Compound, Space group, Case, Theory, Remark, Result
diamond cubic silicon, "Fd-3m, #227", "interstitial osmium atom, charge -1, spin 1/2, about D2d symmetry, nucleus: Si with 4 Si at 2.35 to 2.36 Å, 4.49 Å from the atom with the most spin, mean of 8 alike", HSE06 hybrid DFT, -, net spin on the atom (in its Voronoi cell) 0.011 electrons; net s spin on the atom (in its PAW sphere) 0.003 electrons; net p spin on the atom (in its PAW sphere) 0.004 electrons
non-crystalline In–Ga–Zn oxide with [In]:[Ga]:[Zn] = 1:4:1, -, "O atom (bonded to 1 In and 2 Ga at 1.86 to 2.19 Å), undefected host, quenched structure no. 2", HSE06 on r²SCAN geometries, such values missed their lab check; a learned potential made the glass, quadrupole coupling C_Q of ¹⁷O 6.67 MHz
single adatom of Mo on Ta(110) with one quarter of its top-layer sites taken by Al, -, -, r²SCAN+rVV10, the added element's arrangement is assumed, distance to the nearest Ta atom (at the easiest hop's saddle) 2.41 Å; height above the clean surface's outermost atom (at the easiest hop's saddle) 1.77 Å; Bader charge (at the easiest hop's saddle) -0.79 e; magnitude of its Hirshfeld spin moment (at the easiest hop's saddle) 1.94 μB
CF_ad → C_ad + F_ad on the (0001) surface of Co, -, -, rev-vdW-DF2, this method missed its lab check, activation barrier from the adsorbed reactant 1.23 eV
lone copper adatom on a pseudomorphic W monolayer film on Ru(0001), -, -, transition-state theory on PBEsol with r²SCAN+rVV10's prefactor, not checked against measurements; the added element's arrangement is assumed, rate per path of hopping in the easiest direction (25 °C) 3.9e+10 s⁻¹; rate per path of hopping in the easiest direction (100 °C) 8.4e+10 s⁻¹
zinc blende gallium arsenide, -, "platinum-on-gallium substitution, total magnetization (μB): 0 for q = -1, 1 for q = -2", HSE06 + one-dimensional multiphonon theory, "the spin is unsure; a lower electronic state was found; the carrier changes its orbital on the way; such values missed their lab check badly, and real capture can be far faster", direct multiphonon capture cross-section at 300 K (electron capture at charge -1) 1.9e-17 cm²; direct multiphonon capture cross-section at 150 K (electron capture at charge -1) 2.1e-17 cm²; direct multiphonon capture cross-section at 450 K (electron capture at charge -1) 1.6e-17 cm²; direct multiphonon capture coefficient at 300 K (electron capture at charge -1) 9e-10 cm³/s; activation energy of the capture cross-section near 300 K (electron capture at charge -1) -0.01 eV
B at the Ru(0001)/TiN(111) coincidence interface with Ti-terminated TiN, -, "A = 1.01 nm² per solute, coincidence lattice of 16:13 surface meshes, azimuthal rotation 13.9°, TiN strained by 0.3% and 0.3%", DFT (PBEsol), "not checked against measurements; an idealized interface, with no sites tried inside the TiN", segregation energy from an interstitial site in bulk Ru (negative if bound) (most stable site) -1.15 eV
tetragonal-phase (P4mm) KNbO3(001) with SrO-terminated SrNbO3(001) top and bottom contacts shorted together, -, "17 cation planes thick, ending in NbO2, cubic perovskite SrNbO3 strained to fit the film, abrupt single-domain model, planes counted from the interface that the polarization points away from", r²SCAN+rVV10, not checked against measurements, out-of-plane polar cation-anion offset in cation plane 13 -0.10 Å; out-of-plane polar cation-anion offset in cation plane 14 -0.09 Å; out-of-plane polar cation-anion offset in cation plane 15 -0.17 Å; out-of-plane polar cation-anion offset in cation plane 16 -0.20 Å; out-of-plane polar cation-anion offset in cation plane 17 -0.25 Å
gaseous Rh(CO)⁺, -, "triplet, cation of: carbonylrhodium", r²SCAN-D4//ωB97X-D3(BJ), "the singlet is spin-contaminated, so the true gap is probably about twice this", electronic energy of the singlet relative to the triplet 0.33 eV
"(Ca, W)-codoped t-Hf0.5Zr0.5O2 (P42/nmc) with dopants on 6.25% and 6.25% of cation sites, respectively", -, "fully relaxed, single Hf14Zr14Ca2W2O64 SQS", r²SCAN+rVV10, "the tetragonal cell is distorted, and is tetragonal only on average", density 8.055 g/cm³; effective polar phonon frequency 223 cm-1
S in place of one Ni atom in the top plane of the ferromagnetic Ni(100) surface, -, S relaxes off the site, r²SCAN+rVV10 on rescaled rev-vdW-DF2 geometries, the same calculation in rev-vdW-DF2 missed its lab check on pure metals, "substitution energy (S taken from gaseous H2S minus H2, Ni returned to ferromagnetic solid Ni) -2.03 eV; segregation energy (from the like site 5.2 Å deep, negative if this site is favored) -2.54 eV"
the reaction TiI* → Ti* + I* on Si-terminated C54-TiSi2(111), -, -, harmonic transition-state theory on rev-vdW-DF2, this method missed its lab check on barriers, "log10 of the forward rate constant in s⁻¹ (200 °C) 3.1; log10 of the forward rate constant in s⁻¹ (300 °C) 4.7; log10 of the forward rate constant in s⁻¹ (400 °C) 5.8; log10 of the backward rate constant in s⁻¹ (300 °C, per site at unit coverages) 12.1"
gaseous Si(O)HBr⁺, -, "doublet, cation of: bromohydridooxosilicon", ωB97X-D3(BJ), the ion is at best metastable, Si-O distance 1.617 Å; Si-H distance 1.465 Å; Si-Br distance 2.087 Å; Br-Si-H angle 128 degrees; Br-Si-O angle 117 degrees; H-Si-O angle 115 degrees
bare β-Si3N4 (0001) surface, -, "F atom (bonded to Si of the surface; one of 2 alike) of reacted WF6 (split into F4W (on N and Si) and 2 × F (on Si)), adsorbate coverage of 0.67 per nm²", PBEsol ΔSCF on r²SCAN+rVV10 geometries, "not checked against measurements; the surface is metastable, as it has a lower form; other products may be lower", core-level F 1s binding-energy shift (relative to F bonded to W in gaseous WF6) -1.64 eV
amorphous InGaZnO4, -, "In atom (with a share of the trapped electrons; neighbours O at 2.13, 2.15, 2.24, 2.31 and 2.52 Å; nearest metal In at 2.87 Å; 5.05 Å from the defect) at interstitial H (charge -1; as a hydroxyl; nearest metals Ga at 2.4 Å, Ga at 2.4 Å, Zn at 2.6 Å, Zn at 3.1 Å and Zn at 3.1 Å)", LAK on r²SCAN geometries, "such values missed their lab check, which had only other elements; a learned potential made the glass; metals trap two of the electrons, and in HSE06 such forms are almost never as stable as charge +1; includes a lasting rearrangement of the glass", quadrupole coupling C_Q of ¹¹⁵In -266 MHz; field-gradient asymmetry η 0.26
"SiO2 on the polar planes of SiC (4H polytype, model 4)", -, O atom (bonded to 2 Si at 1.64 Å with an angle of 131°; 3.1 Å from the defect's centre; 0.9 Å into the amorphous SiO2 from the interface at the Si face (0001) of 4H-SiC) at a regular C-C bond with added H (charge 0; spin moment 1 μB; 1.0 Å into the 4H-SiC from the interface at the Si face (0001) of 4H-SiC) in a stack, PBEsol ΔSCF on HSE06 geometries, "atoms' shifts narrowly missed their lab check; one small model of the interface; the mean of any spin-split line; the passivant doesn't stay bonded at the defect; the named bond stays whole, and another breaks", core-level O 1s binding-energy shift (relative to the same atom without the defect) 0.04 eV